GGA-PBEsol predicts that the band of the antisymmetric Hf-Cl stretch of Cl bonded to Hf (mixed with the torsion of OH bonded to Si; one mode per cell) at the reacting site before the step O-HfCl3* + H2 → O-HfHCl2* + HCl (earlier: HfCl4 binds at O-H and loses Cl as HCl) on hydroxylated α-cristobalite SiO2(101) (single silanols, 4.9 OH/nm²) (computational cell 1.6 nm² in area) has an average bond length for the stretching mode of 2.368 Å.